Formula & Symmetry & Method & Result \\
\hline
AlGaInN3 & P63mc & PET-MAD-S 1.6 (machine-learned potential) & C44 72.06 GPa; Poisson's ratio (Hill) 0.286; empirically predicted hardness H_V 13.44 GPa; polycrystalline longitudinal elastic wave velocity v_l 7.236 km/s; S-wave velocity of the polycrystalline material 3.963 km/s; Debye temperature derived from elastic moduli 568.7 K \\
Co3Ge2Sn & P6/mmm & MACE-MPA-0 (machine-learned potential) & C44 71.78 GPa; Poisson's ratio (Hill) 0.275; polycrystalline longitudinal elastic wave velocity v_l 5.843 km/s; S-wave velocity of the polycrystalline material 3.255 km/s; Debye temperature derived from elastic moduli 441.7 K \\